Relaxed structures from a DFT study of Ca on Hf's site next to N on O's site in HfO2 (P21/c)

They can include metastable forms and reference structures, such as a clean host or a free molecule. Learned potentials proposed many of the starting structures, and made any amorphous part.

A periodic cell (CaHf47NO95, charge +2, net moment 1 μB), relaxed in HSE06:
144
Lattice="-4.2463 10.3485 -5.2284 4.2463 10.3485 5.2284 11.134 -5.1742 -5.2284" pbc="T T T"
Hf 7.731 7.593 -8.985
O 6.221 6.491 -8.028
O 6.523 3.763 -7.863
O 6.722 9.08 -7.715
O 3.407 6.881 -7.045
O 8.508 1.819 -6.947
Hf 5.039 2.754 -6.762
O 8.642 6.808 -6.731
Hf -0.006 7.989 -6.748
Hf 5.125 7.954 -6.739
Ca 7.119 5.173 -6.415
Hf 7.33 0.2 -6.308
Hf 2.216 5.385 -6.332
Hf 2.217 10.564 -6.329
Hf 7.349 10.566 -6.315
O 9.124 9.531 -6.057
O 9.078 -0.85 -6.043
O 3.914 4.29 -6.029
O 3.918 9.469 -6.036
O -1.244 9.409 -5.916
N 8.315 7.146 -5.481
O 10.91 -3.84 -5.369
O 5.751 1.273 -5.358
O 5.757 11.709 -5.363
O 10.957 1.282 -5.348
O 0.648 6.509 -5.348
O 10.918 6.514 -5.304
O 0.633 11.668 -5.334
O 10.911 11.708 -5.323
O 11.104 3.84 -5.238
O 5.701 6.565 -5.227
O 6.128 3.73 -5.075
O 1.122 9.031 -5.124
O 6.226 9.095 -5.118
O 8.314 6.054 -4.681
O 2.955 11.242 -4.452
O 8.09 11.245 -4.454
O 8.085 0.884 -4.426
O 2.938 6.032 -4.43
O -2.178 11.265 -4.37
Hf 4.652 10.156 -4.159
Hf 9.774 -0.216 -4.137
Hf 4.664 4.959 -4.133
Hf 9.788 10.143 -4.135
Hf -0.461 10.158 -4.117
Hf 9.785 15.291 -4.141
Hf 9.994 4.972 -3.972
Hf 12.056 2.312 -3.696
Hf 6.877 2.365 -3.714
Hf 1.821 7.563 -3.745
Hf 6.809 7.639 -3.692
Hf 12.065 7.573 -3.674
Hf 1.791 12.727 -3.719
Hf 6.866 12.724 -3.718
Hf 11.994 12.758 -3.676
O 8.614 3.579 -3.524
O 8.618 -1.697 -3.404
O 3.463 3.48 -3.373
O 3.505 8.639 -3.412
O 8.585 8.68 -3.378
O 3.48 13.827 -3.413
O 8.502 13.85 -3.409
O -1.631 13.776 -3.329
O -1.751 8.835 -3.152
O 0.208 6.435 -2.752
O 5.333 1.258 -2.731
O 10.451 1.262 -2.743
O 5.308 6.435 -2.682
O 10.499 6.428 -2.674
O 0.197 11.631 -2.702
O 5.295 11.591 -2.729
O 10.492 11.55 -2.722
O 5.328 16.787 -2.729
O 5.799 -1.252 -2.505
O 0.689 3.931 -2.505
O 5.805 3.917 -2.489
O 10.985 3.906 -2.496
O 0.702 9.082 -2.532
O 5.807 9.065 -2.51
O 10.927 9.055 -2.49
O 0.735 14.307 -2.489
O 5.785 14.263 -2.508
O 7.7 6.78 -1.963
O 7.621 11.997 -1.854
O 2.537 1.667 -1.82
O 7.657 1.732 -1.837
O 12.773 1.707 -1.847
O 2.498 6.875 -1.818
O 12.796 6.891 -1.81
O 2.508 12.062 -1.814
O 2.541 17.229 -1.836
Hf -0.769 7.791 -1.635
Hf -0.879 2.8 -1.537
Hf 4.242 2.785 -1.528
Hf 9.352 2.803 -1.53
Hf 4.214 7.951 -1.508
Hf 9.336 7.979 -1.521
Hf 4.237 13.153 -1.532
Hf -0.73 13.252 -1.494
Hf 1.33 0.207 -1.07
Hf 1.39 5.34 -1.081
Hf 6.457 5.39 -1.099
Hf 1.348 10.577 -1.106
Hf 6.434 10.551 -1.077
Hf 1.366 15.801 -1.055
Hf 11.614 5.408 -1.029
O 8.171 4.286 -0.81
O 13.302 4.286 -0.786
O 3.007 9.447 -0.791
O 8.117 9.397 -0.755
O 3.045 14.649 -0.787
O 3.047 4.243 -0.742
O 4.872 6.487 -0.094
O 10.013 6.517 -0.103
O 4.868 11.663 -0.117
O 0.24 3.826 0.111
O 5.373 3.839 0.124
O 10.476 3.86 0.094
O 5.337 9.006 0.107
O 10.491 9.023 0.111
O 0.283 14.222 0.133
O 5.367 14.174 0.1
O 0.252 19.38 0.103
O 7.23 6.108 0.748
O 2.1 6.015 0.814
O 12.337 6.074 0.799
O 2.038 11.18 0.813
O 7.213 11.249 0.764
O 2.132 16.473 0.826
Hf 3.813 4.941 1.115
Hf 8.916 4.974 1.077
Hf 3.786 10.135 1.092
Hf 8.912 10.129 1.084
Hf 3.815 15.294 1.052
Hf 6.02 7.553 1.529
Hf 11.143 7.56 1.538
Hf 6.027 12.711 1.53
O 2.582 8.634 1.799
O 2.63 13.813 1.803
O 7.696 8.692 1.87
O 4.455 6.44 2.517
O 4.449 11.612 2.492
O 4.904 9.102 2.726
Hf 3.36 7.979 3.698

A periodic cell (CaHf47NO95, charge +1, net moment 2 μB), relaxed in HSE06:
144
Lattice="-4.2463 10.3485 -5.2284 4.2463 10.3485 5.2284 11.134 -5.1742 -5.2284" pbc="T T T"
Hf 7.692 7.614 -9.055
O 6.306 6.494 -8.006
O 6.547 3.762 -7.866
O 6.732 9.075 -7.723
O 3.445 6.857 -7.055
O 8.507 1.717 -7.041
Hf 5.057 2.764 -6.762
Hf 5.153 7.944 -6.732
Hf -0.002 7.996 -6.749
Ca 7.239 5.132 -6.382
Hf 7.319 0.201 -6.328
Hf 2.216 5.392 -6.322
Hf 2.214 10.556 -6.327
Hf 7.348 10.573 -6.316
O 9.039 -0.881 -6.023
O 3.907 4.29 -6.016
O 9.227 4.304 -5.956
O -1.201 9.48 -5.99
O 3.927 9.45 -6.026
O 9.113 9.51 -6.041
N 8.55 7.033 -5.868
O 10.892 -3.829 -5.385
O 5.748 1.27 -5.358
O 0.642 6.511 -5.353
O 5.756 11.694 -5.353
O 10.907 1.326 -5.345
O 10.985 6.518 -5.34
O 0.64 11.673 -5.336
O 10.908 11.694 -5.324
O 5.759 6.559 -5.19
O 6.121 3.735 -5.064
O 1.121 9.025 -5.111
O 6.249 9.07 -5.116
O 8.396 6.504 -4.75
O 8.084 0.91 -4.445
O 2.939 6.054 -4.427
O 2.956 11.236 -4.449
O 8.084 11.247 -4.448
O -2.211 11.235 -4.334
Hf 4.642 10.151 -4.157
Hf 9.762 -0.189 -4.14
Hf 9.978 4.856 -4.143
Hf 4.658 4.963 -4.136
Hf -0.47 10.144 -4.122
Hf 9.775 10.136 -4.13
Hf 9.79 15.284 -4.141
Hf 12.073 2.329 -3.684
Hf 6.872 2.369 -3.699
Hf 12.053 7.537 -3.692
Hf 1.772 7.554 -3.71
Hf 1.788 12.719 -3.715
Hf 6.866 12.72 -3.713
Hf 12.005 12.721 -3.697
Hf 6.751 7.655 -3.625
O 8.631 -1.696 -3.39
O 3.459 3.485 -3.369
O 8.568 3.591 -3.402
O 3.492 8.638 -3.395
O -1.659 8.651 -3.393
O 8.545 8.697 -3.379
O 3.474 13.832 -3.405
O 8.504 13.859 -3.402
O -1.677 13.712 -3.271
O 10.466 6.393 -2.754
O 5.324 1.255 -2.729
O 10.454 1.251 -2.728
O 0.218 6.428 -2.741
O 5.285 6.437 -2.652
O 10.443 11.543 -2.721
O 0.181 11.638 -2.709
O 5.301 11.591 -2.728
O 5.348 16.793 -2.733
O 5.814 -1.256 -2.503
O 0.677 3.919 -2.5
O 5.789 3.921 -2.475
O 10.959 3.877 -2.502
O 10.912 9.042 -2.504
O 0.678 9.106 -2.503
O 5.786 9.08 -2.489
O 0.72 14.299 -2.495
O 5.783 14.267 -2.502
O 7.701 6.738 -1.994
O 2.516 1.695 -1.801
O 7.656 1.7 -1.833
O 12.789 1.704 -1.81
O 2.5 6.885 -1.79
O 12.775 6.871 -1.828
O 7.623 12.012 -1.842
O 2.515 12.064 -1.827
O 2.541 17.239 -1.823
Hf -0.912 2.808 -1.556
Hf 4.222 2.794 -1.517
Hf 9.342 2.815 -1.527
Hf -0.896 7.967 -1.536
Hf 4.199 7.953 -1.488
Hf 9.347 7.952 -1.55
Hf -0.706 13.236 -1.478
Hf 4.237 13.155 -1.525
Hf 1.33 0.204 -1.078
Hf 1.326 5.386 -1.099
Hf 6.446 5.375 -1.077
Hf 11.59 5.385 -1.077
Hf 1.372 10.557 -1.096
Hf 6.45 10.559 -1.065
Hf 1.374 15.787 -1.06
O 8.138 4.259 -0.76
O 13.298 4.282 -0.786
O 8.125 9.383 -0.767
O 3.072 9.487 -0.797
O 3.054 14.646 -0.795
O 3.006 4.242 -0.73
O 4.857 6.473 -0.07
O 10.014 6.495 -0.131
O 4.893 11.673 -0.112
O 5.346 3.839 0.134
O 0.206 3.857 0.084
O 10.471 3.855 0.099
O 5.363 8.996 0.119
O 10.49 9.001 0.108
O 0.277 14.214 0.125
O 5.369 14.185 0.113
O 0.247 19.382 0.091
O 0.367 8.996 0.156
O 7.233 6.111 0.749
O 2.067 5.988 0.823
O 12.347 6.075 0.777
O 2.106 11.218 0.809
O 7.219 11.239 0.782
O 2.104 16.411 0.799
Hf 3.777 4.933 1.114
Hf 8.918 4.969 1.085
Hf 3.807 10.133 1.099
Hf 8.922 10.116 1.079
Hf 3.813 15.314 1.079
Hf 6.018 7.549 1.537
Hf 11.165 7.549 1.527
Hf 6.023 12.719 1.534
O 2.645 8.61 1.815
O 2.611 13.822 1.811
O 7.719 8.665 1.852
O 4.455 6.426 2.52
O 4.454 11.605 2.495
O 4.94 9.099 2.735
Hf 3.37 7.976 3.708

A periodic cell (CaHf47NO95, net moment 1 μB), relaxed in HSE06:
144
Lattice="-4.2463 10.3485 -5.2284 4.2463 10.3485 5.2284 11.134 -5.1742 -5.2284" pbc="T T T"
Hf 7.686 7.619 -9.069
O 6.31 6.51 -8.019
O 6.575 3.794 -7.852
O 6.728 9.088 -7.737
O 3.429 6.867 -7.06
O 8.514 1.719 -7.043
Hf 5.077 2.792 -6.758
Hf -0.013 7.992 -6.753
Hf 5.146 7.958 -6.737
Ca 7.295 5.217 -6.365
Hf 7.323 0.209 -6.326
Hf 2.214 5.395 -6.323
Hf 2.21 10.563 -6.317
Hf 7.339 10.584 -6.319
O 9.118 9.57 -6.059
O 9.045 -0.874 -6.03
O 3.898 4.288 -6.019
O 9.262 4.311 -6.001
O -1.201 9.486 -6.002
O 3.906 9.456 -6.028
N 8.344 7.227 -5.493
O 10.894 -3.829 -5.4
O 5.754 1.29 -5.352
O 0.632 6.509 -5.356
O 5.753 11.716 -5.352
O 10.914 1.323 -5.349
O 10.976 6.493 -5.315
O 0.624 11.676 -5.323
O 10.912 11.702 -5.33
O 5.682 6.56 -5.249
O 6.14 3.763 -5.069
O 1.112 9.022 -5.113
O 6.208 9.116 -5.137
O 8.366 6.269 -4.53
O 8.084 0.909 -4.442
O 2.928 6.047 -4.432
O 2.94 11.241 -4.438
O 8.081 11.257 -4.445
O -2.221 11.222 -4.336
Hf 9.96 4.865 -4.152
Hf 9.765 -0.186 -4.144
Hf 4.672 4.983 -4.142
Hf -0.47 10.144 -4.12
Hf 4.645 10.148 -4.148
Hf 9.788 10.163 -4.131
Hf 9.803 15.294 -4.139
Hf 6.883 7.632 -3.78
Hf 12.074 2.337 -3.686
Hf 6.872 2.379 -3.701
Hf 12.047 7.529 -3.683
Hf 1.775 7.553 -3.712
Hf 1.76 12.719 -3.689
Hf 6.873 12.731 -3.711
Hf 12.012 12.73 -3.697
O 8.625 -1.69 -3.403
O 3.464 3.495 -3.366
O 8.583 3.554 -3.415
O -1.639 8.629 -3.416
O 3.486 8.641 -3.405
O 8.592 8.729 -3.367
O 3.461 13.831 -3.405
O 8.523 13.867 -3.404
O -1.702 13.682 -3.254
O 5.32 1.261 -2.723
O 10.453 1.256 -2.731
O 0.226 6.423 -2.745
O 5.325 6.437 -2.7
O 10.484 6.397 -2.725
O 0.158 11.615 -2.683
O 5.305 11.606 -2.734
O 10.446 11.565 -2.72
O 5.336 16.792 -2.732
O 5.804 -1.252 -2.5
O 0.681 3.923 -2.505
O 5.797 3.923 -2.47
O 10.962 3.882 -2.496
O 0.69 9.096 -2.508
O 5.815 9.088 -2.529
O 10.939 9.059 -2.496
O 0.663 14.265 -2.464
O 5.778 14.271 -2.504
O 7.68 6.823 -1.918
O 2.519 1.7 -1.802
O 7.649 1.708 -1.827
O 12.78 1.73 -1.806
O 2.528 6.874 -1.803
O 12.788 6.871 -1.824
O 7.633 12.028 -1.841
O 2.514 12.057 -1.821
O 2.523 17.234 -1.818
Hf -0.907 2.813 -1.565
Hf 4.228 2.803 -1.514
Hf 9.342 2.82 -1.53
Hf -0.882 7.961 -1.541
Hf 4.252 7.954 -1.533
Hf 9.349 7.964 -1.539
Hf 4.234 13.15 -1.528
Hf -0.826 13.18 -1.404
Hf 1.332 0.207 -1.09
Hf 1.342 5.392 -1.101
Hf 6.457 5.408 -1.097
Hf 11.589 5.389 -1.072
Hf 1.371 10.543 -1.091
Hf 6.46 10.552 -1.094
Hf 1.351 15.76 -1.071
O 8.151 4.282 -0.776
O 13.306 4.291 -0.787
O 8.151 9.423 -0.769
O 3.089 9.477 -0.814
O 3.045 14.642 -0.8
O 2.998 4.227 -0.712
O 4.86 6.472 -0.088
O 10.018 6.505 -0.114
O 4.9 11.669 -0.126
O 5.34 3.84 0.148
O 0.204 3.861 0.073
O 10.476 3.867 0.105
O 0.38 8.987 0.147
O 5.383 8.993 0.1
O 10.494 9.013 0.116
O 0.243 14.19 0.134
O 5.361 14.183 0.107
O 0.251 19.384 0.087
O 2.065 5.981 0.833
O 7.222 6.094 0.767
O 12.354 6.08 0.782
O 2.115 11.215 0.806
O 7.216 11.239 0.783
O 2.084 16.39 0.802
Hf 3.771 4.909 1.138
Hf 8.91 4.967 1.087
Hf 3.817 10.13 1.078
Hf 8.919 10.125 1.084
Hf 3.806 15.314 1.074
Hf 6.014 7.541 1.528
Hf 11.159 7.552 1.528
Hf 6.032 12.723 1.527
O 2.653 8.61 1.808
O 7.718 8.655 1.841
O 2.614 13.814 1.802
O 4.451 6.416 2.511
O 4.463 11.606 2.481
O 4.943 9.098 2.725
Hf 3.368 7.983 3.703

A periodic cell (CaHf47NO95, charge +2, net moment 1 μB), relaxed in DD-r2SCAN (22% exact exchange):
144
Lattice="-4.2408 10.328 -5.2028 4.2408 10.328 5.2028 11.0645 -5.164 -5.2028" pbc="T T T"
Hf 7.67 7.577 -8.936
O 6.163 6.476 -7.98
O 6.469 3.758 -7.828
O 6.674 9.063 -7.678
O 3.355 6.889 -6.992
O 8.431 1.84 -6.89
Hf 4.997 2.747 -6.728
O 8.581 6.804 -6.712
Hf 5.083 7.933 -6.704
Hf -0.023 7.97 -6.715
Ca 7.085 5.154 -6.388
Hf 7.277 0.2 -6.276
Hf 2.185 5.372 -6.3
Hf 2.189 10.541 -6.299
Hf 7.294 10.542 -6.283
O 9.033 -0.824 -6.032
O 3.891 4.302 -6.018
O 3.896 9.469 -6.024
O 9.069 9.518 -6.038
O -1.245 9.405 -5.9
N 8.247 7.14 -5.464
O 10.834 -3.832 -5.335
O 5.702 1.272 -5.328
O 10.88 1.285 -5.315
O 0.623 6.499 -5.316
O 10.841 6.507 -5.278
O 0.61 11.649 -5.306
O 5.707 11.687 -5.331
O 10.835 11.685 -5.292
O 11.045 3.838 -5.213
O 5.66 6.55 -5.202
O 6.087 3.721 -5.055
O 1.108 9.012 -5.102
O 6.185 9.073 -5.093
O 8.258 6.052 -4.658
O 8.022 0.865 -4.387
O 2.898 6.002 -4.391
O 2.914 11.201 -4.412
O 8.025 11.205 -4.417
O -2.188 11.232 -4.338
Hf 9.718 -0.213 -4.115
Hf 4.632 4.952 -4.115
Hf -0.466 10.142 -4.098
Hf 4.619 10.138 -4.137
Hf 9.73 10.127 -4.113
Hf 9.727 15.266 -4.119
Hf 9.933 4.972 -3.954
Hf 11.983 2.314 -3.678
Hf 6.833 2.364 -3.697
Hf 1.8 7.55 -3.726
Hf 6.767 7.624 -3.674
Hf 11.995 7.563 -3.656
Hf 1.772 12.706 -3.702
Hf 6.819 12.702 -3.7
Hf 11.923 12.737 -3.658
O 8.567 3.567 -3.52
O 8.582 -1.714 -3.406
O 3.45 3.455 -3.374
O 3.491 8.603 -3.411
O 8.545 8.649 -3.372
O 3.467 13.783 -3.411
O 8.462 13.803 -3.412
O -1.621 13.74 -3.327
O -1.748 8.812 -3.144
O 5.294 1.255 -2.715
O 10.385 1.259 -2.724
O 0.192 6.421 -2.731
O 5.27 6.422 -2.666
O 10.435 6.418 -2.656
O 10.426 11.529 -2.704
O 0.185 11.607 -2.687
O 5.253 11.567 -2.709
O 5.288 16.753 -2.71
O 5.77 -1.246 -2.497
O 0.685 3.925 -2.496
O 5.776 3.913 -2.481
O 10.928 3.902 -2.489
O 10.874 9.042 -2.483
O 0.695 9.066 -2.522
O 5.776 9.05 -2.498
O 5.755 14.238 -2.499
O 0.733 14.282 -2.483
O 7.651 6.776 -1.942
O 2.507 1.682 -1.796
O 7.604 1.747 -1.813
O 12.692 1.722 -1.821
O 2.466 6.882 -1.79
O 12.715 6.901 -1.781
O 7.564 11.993 -1.828
O 2.474 12.061 -1.785
O 2.511 17.214 -1.81
Hf -0.775 7.779 -1.619
Hf -0.877 2.793 -1.526
Hf 4.218 2.778 -1.521
Hf 9.305 2.796 -1.521
Hf 4.19 7.935 -1.499
Hf 9.29 7.962 -1.512
Hf 4.213 13.125 -1.522
Hf -0.724 13.225 -1.492
Hf 1.319 0.205 -1.066
Hf 1.376 5.329 -1.076
Hf 6.421 5.375 -1.093
Hf 6.397 10.528 -1.072
Hf 1.336 10.554 -1.101
Hf 1.356 15.767 -1.05
Hf 11.553 5.395 -1.025
O 3.044 4.257 -0.757
O 8.141 4.294 -0.818
O 13.25 4.3 -0.801
O 8.085 9.394 -0.765
O 3.006 9.452 -0.805
O 3.042 14.641 -0.797
O 4.843 6.478 -0.09
O 9.958 6.507 -0.098
O 4.836 11.644 -0.11
O 0.247 3.817 0.108
O 5.353 3.83 0.119
O 10.431 3.851 0.09
O 5.316 8.988 0.105
O 10.448 9.005 0.106
O 5.348 14.146 0.096
O 0.29 14.194 0.128
O 0.257 19.339 0.099
O 2.077 5.987 0.826
O 12.264 6.043 0.814
O 7.185 6.08 0.761
O 2.009 11.134 0.831
O 7.167 11.21 0.777
O 2.113 16.426 0.84
Hf 3.799 4.938 1.108
Hf 8.878 4.968 1.074
Hf 3.771 10.12 1.09
Hf 8.874 10.113 1.079
Hf 3.803 15.267 1.05
Hf 5.993 7.543 1.522
Hf 11.093 7.549 1.531
Hf 6.001 12.69 1.522
O 2.59 8.597 1.773
O 7.677 8.658 1.847
O 2.638 13.765 1.777
O 4.434 6.426 2.509
O 4.427 11.588 2.487
O 4.894 9.087 2.709
Hf 3.355 7.96 3.682

A periodic cell (CaHf47NO95, charge +1, net moment 2 μB), relaxed in DD-r2SCAN (22% exact exchange):
144
Lattice="-4.2408 10.328 -5.2028 4.2408 10.328 5.2028 11.0645 -5.164 -5.2028" pbc="T T T"
Hf 7.629 7.602 -9.012
O 6.246 6.486 -7.963
O 6.499 3.762 -7.833
O 6.684 9.061 -7.69
O 8.431 1.74 -6.989
O 3.392 6.866 -7.006
Hf 5.018 2.76 -6.73
Hf 5.108 7.928 -6.701
Hf -0.02 7.979 -6.717
Ca 7.19 5.13 -6.355
Hf 7.264 0.203 -6.299
Hf 2.185 5.38 -6.293
Hf 2.184 10.535 -6.298
Hf 7.292 10.552 -6.287
O 8.992 -0.855 -6.015
O 3.885 4.304 -6.007
O 9.185 4.327 -5.956
O -1.199 9.485 -5.979
O 3.903 9.453 -6.014
O 9.06 9.504 -6.027
N 8.481 7.032 -5.807
O 10.817 -3.82 -5.354
O 5.698 1.272 -5.328
O 10.831 1.329 -5.316
O 0.617 6.503 -5.322
O 10.911 6.512 -5.312
O 0.616 11.654 -5.307
O 5.705 11.675 -5.324
O 10.832 11.675 -5.296
O 5.711 6.549 -5.169
O 1.107 9.007 -5.093
O 6.209 9.051 -5.095
O 6.083 3.729 -5.045
O 8.331 6.468 -4.704
O 8.02 0.894 -4.409
O 2.899 6.025 -4.39
O 2.914 11.195 -4.409
O 8.019 11.21 -4.414
O -2.225 11.198 -4.298
Hf 9.706 -0.184 -4.122
Hf 9.917 4.857 -4.129
Hf 4.625 4.958 -4.118
Hf -0.477 10.13 -4.104
Hf 4.61 10.135 -4.135
Hf 9.718 10.122 -4.111
Hf 9.733 15.261 -4.123
Hf 12.001 2.33 -3.669
Hf 6.825 2.369 -3.683
Hf 1.752 7.545 -3.694
Hf 11.982 7.528 -3.676
Hf 1.769 12.698 -3.699
Hf 6.821 12.7 -3.697
Hf 11.936 12.701 -3.682
Hf 6.71 7.642 -3.61
O 8.592 -1.708 -3.395
O 3.446 3.461 -3.371
O 8.524 3.577 -3.403
O -1.643 8.613 -3.4
O 3.479 8.603 -3.397
O 8.504 8.669 -3.376
O 3.461 13.787 -3.406
O 8.467 13.815 -3.406
O -1.671 13.675 -3.268
O 5.283 1.253 -2.712
O 10.387 1.25 -2.712
O 0.203 6.416 -2.724
O 10.401 6.383 -2.738
O 10.377 11.524 -2.705
O 0.168 11.614 -2.694
O 5.261 11.57 -2.711
O 5.306 16.761 -2.716
O 5.247 6.424 -2.639
O 5.785 -1.248 -2.497
O 0.673 3.916 -2.494
O 5.759 3.918 -2.468
O 10.904 3.875 -2.497
O 10.858 9.032 -2.499
O 0.676 9.092 -2.498
O 5.755 9.068 -2.48
O 5.755 14.243 -2.495
O 0.714 14.272 -2.488
O 7.649 6.742 -1.967
O 2.483 1.715 -1.776
O 7.6 1.717 -1.81
O 12.707 1.722 -1.787
O 2.468 6.894 -1.764
O 12.691 6.882 -1.802
O 7.568 12.009 -1.818
O 2.481 12.065 -1.799
O 2.506 17.23 -1.793
Hf -0.91 2.801 -1.55
Hf 4.198 2.788 -1.511
Hf 9.294 2.809 -1.521
Hf 4.175 7.938 -1.481
Hf 9.301 7.938 -1.543
Hf -0.893 7.952 -1.531
Hf 4.213 13.128 -1.517
Hf -0.705 13.209 -1.474
Hf 1.318 0.203 -1.076
Hf 1.314 5.376 -1.096
Hf 6.409 5.363 -1.071
Hf 11.529 5.374 -1.074
Hf 1.36 10.535 -1.094
Hf 6.413 10.538 -1.062
Hf 1.362 15.753 -1.057
O 8.107 4.269 -0.771
O 13.245 4.297 -0.804
O 8.093 9.383 -0.778
O 3.071 9.493 -0.815
O 3.053 14.642 -0.811
O 3.002 4.256 -0.744
O 4.826 6.465 -0.068
O 9.959 6.487 -0.126
O 4.861 11.655 -0.107
O 0.211 3.85 0.077
O 5.325 3.832 0.129
O 10.427 3.847 0.092
O 0.37 8.978 0.146
O 5.343 8.978 0.113
O 10.446 8.985 0.1
O 0.282 14.187 0.119
O 5.35 14.158 0.106
O 0.253 19.343 0.084
O 2.042 5.958 0.836
O 12.276 6.047 0.789
O 7.186 6.082 0.765
O 2.081 11.173 0.824
O 7.171 11.201 0.795
O 2.079 16.356 0.814
Hf 3.761 4.93 1.109
Hf 8.88 4.964 1.08
Hf 3.792 10.119 1.093
Hf 8.882 10.101 1.074
Hf 3.799 15.289 1.073
Hf 5.991 7.54 1.529
Hf 11.113 7.54 1.517
Hf 5.995 12.7 1.525
O 2.652 8.572 1.784
O 7.699 8.631 1.827
O 2.621 13.773 1.78
O 4.434 6.412 2.511
O 4.433 11.583 2.486
O 4.928 9.085 2.716
Hf 3.365 7.959 3.689

A periodic cell (CaHf47NO95, net moment 1 μB), relaxed in DD-r2SCAN (22% exact exchange):
144
Lattice="-4.2408 10.328 -5.2028 4.2408 10.328 5.2028 11.0645 -5.164 -5.2028" pbc="T T T"
Hf 7.62 7.604 -9.022
O 6.245 6.499 -7.973
O 6.524 3.79 -7.816
O 6.677 9.071 -7.7
O 8.435 1.74 -6.988
O 3.374 6.873 -7.008
Hf 5.035 2.784 -6.724
Hf 5.099 7.94 -6.703
Hf -0.033 7.973 -6.717
Hf 7.266 0.207 -6.295
Ca 7.243 5.21 -6.338
Hf 2.181 5.381 -6.291
Hf 2.177 10.54 -6.285
Hf 7.282 10.559 -6.286
O 8.996 -0.851 -6.019
O 3.873 4.298 -6.007
O 9.219 4.331 -5.997
O -1.201 9.488 -5.988
O 3.879 9.456 -6.014
O 9.061 9.555 -6.039
N 8.281 7.21 -5.471
O 10.817 -3.821 -5.366
O 5.702 1.289 -5.32
O 10.836 1.323 -5.316
O 0.605 6.499 -5.322
O 10.905 6.486 -5.284
O 0.597 11.656 -5.292
O 5.701 11.693 -5.319
O 10.834 11.68 -5.299
O 5.632 6.549 -5.222
O 1.096 9.003 -5.092
O 6.165 9.095 -5.111
O 6.101 3.754 -5.048
O 8.299 6.249 -4.505
O 8.018 0.89 -4.403
O 2.886 6.016 -4.392
O 2.896 11.199 -4.398
O 8.015 11.216 -4.408
O -2.237 11.183 -4.296
Hf 9.707 -0.183 -4.123
Hf 9.896 4.864 -4.135
Hf 4.638 4.975 -4.122
Hf -0.48 10.127 -4.098
Hf 4.611 10.131 -4.125
Hf 9.729 10.144 -4.109
Hf 9.743 15.268 -4.117
Hf 6.834 7.616 -3.758
Hf 12 2.336 -3.668
Hf 6.824 2.377 -3.682
Hf 1.753 7.541 -3.693
Hf 11.975 7.518 -3.665
Hf 1.739 12.698 -3.671
Hf 6.826 12.707 -3.692
Hf 11.941 12.708 -3.679
O 8.584 -1.705 -3.403
O 3.448 3.469 -3.366
O 8.537 3.537 -3.413
O -1.625 8.589 -3.419
O 3.471 8.605 -3.404
O 8.549 8.696 -3.36
O 3.446 13.784 -3.402
O 8.484 13.819 -3.405
O -1.696 13.646 -3.25
O 5.278 1.257 -2.704
O 10.385 1.253 -2.712
O 0.208 6.409 -2.725
O 5.284 6.421 -2.683
O 10.416 6.385 -2.708
O 10.379 11.542 -2.701
O 0.145 11.591 -2.666
O 5.263 11.58 -2.713
O 5.292 16.757 -2.712
O 5.772 -1.247 -2.492
O 0.675 3.918 -2.496
O 5.764 3.917 -2.461
O 10.904 3.878 -2.488
O 10.884 9.046 -2.488
O 0.686 9.08 -2.5
O 5.783 9.072 -2.516
O 0.657 14.237 -2.456
O 5.748 14.244 -2.495
O 7.625 6.821 -1.893
O 2.484 1.717 -1.774
O 7.592 1.723 -1.802
O 12.697 1.743 -1.779
O 2.494 6.879 -1.776
O 12.703 6.879 -1.796
O 7.576 12.022 -1.814
O 2.48 12.054 -1.791
O 2.488 17.221 -1.786
Hf -0.906 2.804 -1.556
Hf 4.203 2.794 -1.506
Hf 9.293 2.811 -1.521
Hf -0.882 7.944 -1.532
Hf 4.225 7.936 -1.522
Hf 9.3 7.946 -1.53
Hf 4.209 13.121 -1.518
Hf -0.824 13.149 -1.401
Hf 1.319 0.203 -1.084
Hf 1.327 5.379 -1.095
Hf 6.417 5.391 -1.089
Hf 11.526 5.375 -1.068
Hf 1.358 10.519 -1.085
Hf 6.421 10.528 -1.087
Hf 1.338 15.725 -1.064
O 8.118 4.289 -0.784
O 13.251 4.302 -0.801
O 8.117 9.419 -0.777
O 3.084 9.479 -0.826
O 3.041 14.635 -0.813
O 2.993 4.238 -0.723
O 4.826 6.461 -0.081
O 9.961 6.493 -0.108
O 4.867 11.648 -0.117
O 5.319 3.831 0.144
O 0.208 3.85 0.069
O 10.43 3.856 0.101
O 0.38 8.967 0.142
O 5.36 8.972 0.099
O 10.448 8.993 0.111
O 0.247 14.161 0.128
O 5.34 14.153 0.104
O 0.254 19.342 0.084
O 2.04 5.951 0.848
O 12.28 6.049 0.796
O 7.173 6.063 0.783
O 2.091 11.17 0.824
O 7.167 11.198 0.799
O 2.058 16.334 0.82
Hf 3.755 4.904 1.133
Hf 8.871 4.96 1.084
Hf 3.801 10.112 1.076
Hf 8.878 10.107 1.081
Hf 3.791 15.287 1.072
Hf 5.985 7.529 1.523
Hf 11.105 7.54 1.521
Hf 6.003 12.701 1.521
O 2.657 8.571 1.782
O 7.696 8.619 1.818
O 2.622 13.764 1.776
O 4.429 6.401 2.505
O 4.44 11.581 2.477
O 4.93 9.082 2.709
Hf 3.361 7.963 3.687
